formula & space group & method & cell volume per atom [Å³/atom] \\
\hline
Th2NAsO & P2/m & SevenNet-l3i5 (machine-learned potential) & 20 \\
Ti6Co2NiPd3 & No. 65 & PBEsol & 14 \\